Simulation summary

monoclinic CuAl$_2$GeSiAs$_5$ [C2, No. 5] | HSE | calculated bandgap: 1.34 eV
Pb2GeTa4O13 [P21] | G0W0 with spin-orbit coupling | calculated bandgap: 4.09 eV